Simulation summary

[r²SCAN + SOC] As8Te9 in R-3m (remark: The undoped crystal's own electrons and holes change the coefficient by 10 μV/K or more up to 10¹⁹ per cm³ at 300 K, up to 10²⁰ at 600 K and up to 10²⁰ at 900 K, and the second set's often at heavier doping and lower temperature too. Those values, of which some even have their sign reversed, hang on the overlap, and on giving electrons and holes the same relaxation time. r2SCAN can close a real gap. HSE06 gives these bands no gap): Seebeck tensor component Saa at 600 K without doping = -24 μV/K, Seebeck tensor component Saa at 900 K without doping = -38 μV/K, Seebeck tensor component Scc at 300 K without doping = -1 μV/K
[r²SCAN + SOC] gamma′-GaSe: Seebeck tensor component Saa at 600 K without doping = -948 μV/K, Seebeck tensor component Scc at 600 K without doping = 298 μV/K
[r²SCAN + SOC] CaRhIn4 in Pmma (remark: The undoped crystal's own electrons and holes change the coefficient by 10 μV/K or more up to 10²⁰ per cm³ at 300 K, up to 10²¹ at 600 K and up to 10²¹ at 900 K, and the second set's often at heavier doping and lower temperature too. Those values hang on the overlap, and on giving electrons and holes the same relaxation time. HSE06 gives these bands no gap): Seebeck tensor component Saa at 300 K without doping = 2 μV/K, Seebeck tensor component Saa at 600 K without doping = 7 μV/K, Seebeck tensor component Saa at 900 K without doping = 12 μV/K, intrinsic Seebeck coefficient along the b axis at 300 K = 2 μV/K, intrinsic Seebeck coefficient along the b axis at 600 K = 3 μV/K, intrinsic Seebeck coefficient along the b axis at 900 K = 5 μV/K
[HSE06 + SOC] SrB2C2 in I4/mcm: intrinsic Seebeck coefficient at 600 K = 116 μV/K, intrinsic Seebeck coefficient at 900 K = 50 μV/K
[r²SCAN + SOC] Ag2GeTe2S in Cmc21 (remark: The undoped crystal's own electrons and holes change the coefficient by 10 μV/K or more up to 10¹⁸ per cm³ at 300 K, up to 10¹⁹ at 600 K and up to 10²⁰ at 900 K, and the second set's often at heavier doping and lower temperature too. Those values, of which some even have their sign reversed, hang on the gap, and on giving electrons and holes the same relaxation time. r2SCAN usually makes a gap too narrow. HSE06 gives these bands a gap of 0.62 eV): Seebeck tensor component Saa at 300 K without doping = -81 μV/K
[r²SCAN + SOC] Ge7Si9 in Pm (remark: The undoped crystal's own electrons and holes change the coefficient by 10 μV/K or more up to 10¹⁸ per cm³ at 600 K and up to 10¹⁹ at 900 K, and the second set's often at heavier doping and lower temperature too. Those values hang on the gap, and on giving electrons and holes the same relaxation time. r2SCAN usually makes a gap too narrow. HSE06 gives these bands a gap of 0.95 eV): 900 K undoped thermopower along the axis of third-highest σ = -48 μV/K
[r²SCAN + SOC] ordered Ba0.5Sr1.5Sn in Pmc21 (remark: The undoped crystal's own electrons and holes change the coefficient by 10 μV/K or more up to 10¹⁹ per cm³ at 600 K and up to 10²⁰ at 900 K, and the second set's often at heavier doping and lower temperature too. Those values, of which some even have their sign reversed, hang on the gap, and on giving electrons and holes the same relaxation time. r2SCAN usually makes a gap too narrow): Seebeck tensor component Scc at 900 K without doping = -85 μV/K
[r²SCAN + SOC] Mg3PN in P4/mbm: Seebeck tensor component Saa at 900 K without doping = -156 μV/K
[HSE06 + SOC] Y2CuInS4 in Cmcm: intrinsic Seebeck coefficient at 600 K = -61 μV/K
[r²SCAN + SOC] Bi3InSn2Se8 in C2/m (remark: The undoped crystal's own electrons and holes change the coefficient by 10 μV/K or more up to 10²⁰ per cm³ at 300 K, up to 10²⁰ at 600 K and up to 10²¹ at 900 K, and the second set's often at heavier doping and lower temperature too. Those values, of which some even have their sign reversed, hang on the gap, and on giving electrons and holes the same relaxation time. r2SCAN usually makes a gap too narrow. HSE06 gives these bands a gap of 0.08 eV): Seebeck coefficient S of the undoped material in its most conductive direction at 600 K = -69 μV/K
[r²SCAN + SOC] pseudocubic Si3P4 in P-43m (remark: The undoped crystal's own electrons and holes change the coefficient by 10 μV/K or more up to 10¹⁸ per cm³ at 600 K and up to 10¹⁹ at 900 K, and the second set's often at heavier doping and lower temperature too. Those values hang on the gap, and on giving electrons and holes the same relaxation time. r2SCAN usually makes a gap too narrow. HSE06 gives these bands a gap of 1.02 eV): intrinsic Seebeck coefficient at 300 K = 31 μV/K
[r²SCAN + SOC] SrSn4Te5 in Immm (remark: The undoped crystal's own electrons and holes change the coefficient by 10 μV/K or more up to 10¹⁸ per cm³ at 600 K and up to 10¹⁹ at 900 K, and the second set's often at heavier doping and lower temperature too. Those values hang on the gap, and on giving electrons and holes the same relaxation time. r2SCAN usually makes a gap too narrow. HSE06 gives these bands a gap of 0.48 eV): Seebeck tensor component Scc at 900 K without doping = 3 μV/K
[r²SCAN + SOC] CuTe2Br in P21/c (remark: The undoped crystal's own electrons and holes change the coefficient by 10 μV/K or more up to 10¹⁸ per cm³ at 600 K and up to 10²⁰ at 900 K, and the second set's often at heavier doping and lower temperature too. Those values, of which some even have their sign reversed, hang on the gap, and on giving electrons and holes the same relaxation time. r2SCAN usually makes a gap too narrow. HSE06 gives these bands a gap of 1.25 eV): 900 K undoped thermopower along the axis of third-highest σ = 74 μV/K
[r²SCAN + SOC] In2WO6 in P42/mnm: intrinsic Seebeck coefficient at 900 K = -748 μV/K
[r²SCAN + SOC] ZnBeTe2 in Pmn21: intrinsic Seebeck coefficient at 900 K = -120 μV/K
[HSE06 + SOC] Ca2MgBi2 in Cmc21: intrinsic Seebeck coefficient at 600 K = 8 μV/K
[r²SCAN + SOC] Ge3As2P in C2/m (remark: The undoped crystal's own electrons and holes change the coefficient by 10 μV/K or more up to 10¹⁸ per cm³ at 600 K and up to 10¹⁹ at 900 K, and the second set's often at heavier doping and lower temperature too. Those values hang on the gap, and on giving electrons and holes the same relaxation time. r2SCAN usually makes a gap too narrow. HSE06 gives these bands a gap of 0.98 eV): Seebeck coefficient S of the undoped material in its most conductive direction at 300 K = 809 μV/K, 300 K undoped thermopower along the axis of second-highest σ = -444 μV/K
[HSE06 + SOC] IrGa2 in Cmcm: Seebeck tensor component Scc at 600 K without doping = 8 μV/K
[r²SCAN + SOC] MoSeS in P-6m2 (remark: The undoped crystal's own electrons and holes change the coefficient by 10 μV/K or more up to 10¹⁸ per cm³ at 600 K and up to 10¹⁹ at 900 K, and the second set's often at heavier doping and lower temperature too. Those values hang on the gap, and on giving electrons and holes the same relaxation time. r2SCAN usually makes a gap too narrow. HSE06 gives these bands a gap of 0.97 eV): Seebeck tensor component Saa at 300 K without doping = -383 μV/K, Seebeck tensor component Saa at 600 K without doping = -186 μV/K, Seebeck tensor component Saa at 900 K without doping = -119 μV/K, Seebeck tensor component Scc at 300 K without doping = 1234 μV/K, Seebeck tensor component Scc at 600 K without doping = 706 μV/K, Seebeck tensor component Scc at 900 K without doping = 481 μV/K
[HSE06 + SOC] TiRhBi in F-43m: intrinsic Seebeck coefficient at 600 K = 431 μV/K, intrinsic Seebeck coefficient at 900 K = 321 μV/K
[r²SCAN + SOC] orthorhombic SiP: intrinsic Seebeck coefficient at 600 K = -663 μV/K
[HSE06 + SOC] η-Ta2N3: Seebeck tensor component Saa at 900 K without doping = 9 μV/K
[r²SCAN + SOC] AuInSnS3 in Cmcm (remark: The undoped crystal's own electrons and holes change the coefficient by 10 μV/K or more up to 10¹⁸ per cm³ at 900 K, and the second set's often at heavier doping and lower temperature too. Those values hang on the gap, and on giving electrons and holes the same relaxation time. r2SCAN usually makes a gap too narrow. HSE06 gives these bands a gap of 1.26 eV): intrinsic Seebeck coefficient at 900 K = -9 μV/K
[r²SCAN + SOC] Rh8Zn5B4 in Cmmm (remark: The undoped crystal's own electrons and holes change the coefficient by 10 μV/K or more up to 10²¹ per cm³ at 300 K, up to 10²¹ at 600 K and up to 10²¹ at 900 K, and the second set's often at heavier doping and lower temperature too. Those values hang on the overlap, and on giving electrons and holes the same relaxation time. r2SCAN can close a real gap): Seebeck tensor component Scc at 300 K without doping = 6 μV/K